* amorphous SiO$_{2}$ with 4.1 OH per 100 Å² of surface, reaction O-H* + Ru(dmbd)(CO)3 → O-Ru(CO)3(dmbd·H)* (Ru(dmbd)(CO)3 = tricarbonyl(2,3-dimethylbutadiene)ruthenium) at a full inhibitor layer of acetic acid (bound by AcOH + OH* → C2H3O2* + H2O; 3.4 per nm²), 1.45 nm² cell: rev-vdW-DF2//r²SCAN+rVV10 (remark: not checked against measurements; one patch of a glass that a learned potential made; the slab has a lower form) transition-state energy relative to the separated reactants 2.19 eV, activation barrier relative to the adsorbed state 2.83 eV, ΔE$_{rxn}$ (separated reactants → adsorbed products) 0.43 eV
* Cu monomer on Mo(110) with a quarter of the first-layer atoms replaced by Co: GGA-PBEsol (remark: the added element's arrangement is assumed) nearest-neighbor Mo distance at the saddle point of the minimum-barrier hop 2.45 Å, adatom height at the transition state of the easiest hop, relative to the clean surface's outermost atom 2.00 Å, Bader charge in the transition state (TS) of the easiest hop -0.22 e, magnitude of the adatom's Hirshfeld magnetic moment (spin only) at the easiest hop's transition state 0.00 μ_B
* gas-phase reaction CaCp2 + H2O → CaCp(OH) + CpH: transition-state theory on ωB97M-V//PBE0-D3(BJ) (remark: not checked against measurements; the saddle lies below the separated products; the barrier from the reactants' complex may be much higher) log10 of the reaction frequency per molecule (s⁻¹) in 100 Pa of co-reactant at 200 °C 0.3, log10 of the reaction frequency per molecule (s⁻¹) in 100 Pa of co-reactant at 300 °C 0.8, log10 of the reaction frequency per molecule (s⁻¹) in 100 Pa of co-reactant at 400 °C 1.2
* bare (10$\bar{1}$0) surface of wurtzite ZnO, etch step PF3(g) → F (on 2 Zn) + PF2 (on 1 O and 1 Zn) (PF3 breaking its P-F bond), 1.34 nm² cell: RPBE//r²SCAN+rVV10 (remark: not checked against measurements; the path starts from an adduct; the saddle covers only a later part of the step; the saddle covers only part of the step) E$_{a}$,rev 0.05 eV
* amorphous Al$_{2}$O$_{3}$ film on amorphous InGa$_{3}$Zn$_{2}$O$_{8}$, mean line of the regular Ga atoms inside the amorphous InGa3Zn2O8 in a stack: PBEsol ΔSCF on HSE06 geometries (remark: one small model of the interface) Ga 2p binding-energy shift from gaseous GaCl$_{3}$, with the solid referenced to the VBM of amorphous InGa$_{3}$Zn$_{2}$O$_{8}$ and the gas to the vacuum level -10.00 eV
* Ag (space group Fm$\bar{3}$m, No. 225), $\mathrm{Ar_{Ag}}$ center: LAK + defect scattering theory specific residual resistivity (dilute limit) 4.78 μΩ cm per at.%
* gas-phase reaction CH3CH(CH3)NCCH2 → CH3CHCH2 + CH2CNH: ωB97M-V//PBE0-D3(BJ) (remark: not checked against measurements) ΔH_298K of reaction 82.5 kJ/mol
* stepwise complex formation reaction [SnF$_{2}$(H$_{2}$O)$_{4}$]²⁺ + F⁻ ⇌ [SnF$_{3}$(H$_{2}$O)$_{3}$]⁺ + H$_{2}$O in aqueous medium: ωB97M-V/SMD//B3LYP-D4 with no outer waters (remark: this method missed its lab check; the method's mean absolute error on like measurements is 8.1 log units) log10 of the association constant at 25 °C 27.8, standard Gibbs free energy of reaction at 25 °C -159.0 kJ/mol
* cyclo[C(CH$_{2}$CH$_{3}$)(SiCl$_{3}$)CHCHCHCH](ads) on NiSi$_{2}$(111), Si-terminated: rev-vdW-DF2 smallest bond length between C of the adsorbate and Si of the surface 1.98 Å, longest C–C bond in the adsorbed species 1.58 Å, adsorbate C–Si bond length 1.90 Å, adsorbate Si–Cl bond length 2.06 Å
* HF adsorbed on θ-TaN(0001), with a full layer of NH in the places of the next N, coverage 1.12 per nm², intact: r²SCAN+rVV10 (remark: an idealized termination) surface deformation energy 0.06 eV, distortion energy of the adsorbate, E$_{dist}$,ads 0.03 eV, interaction energy of the deformed adsorbate and surface -0.57 eV, nonlocal dispersion component of E$_{ads}$ -0.09 eV, zero-point vibrational energy difference upon adsorption 0.06 eV, maximum adsorbate vibrational wavenumber (harmonic approximation) 3553 1/cm
* AlSb (space group F-43m), In on Al's site, neutral, 1e20 defects/cm³: r²SCAN + T-matrix and Boltzmann transport (remark: this method missed its lab check) average phonon-defect scattering rate at 0.5 THz due to the mass difference only 0.038 ns⁻¹, average phonon-defect scattering rate at 1 THz due to the mass difference only 1.0 ns⁻¹, average phonon-defect scattering rate at 1.5 THz due to the mass difference only 22 ns⁻¹, average phonon-defect scattering rate at 2 THz due to the mass difference only 32 ns⁻¹, average phonon-defect scattering rate at 3 THz due to the mass difference only 16 ns⁻¹
* polar orthorhombic ZrO$_{2}$, $\mathrm{Ta_{Zr}}$ center: r²SCAN with HSE06 band edges (remark: this method missed its lab check) highest stable defect charge state 1 e, minimum stable charge q$_{min}$ -1 e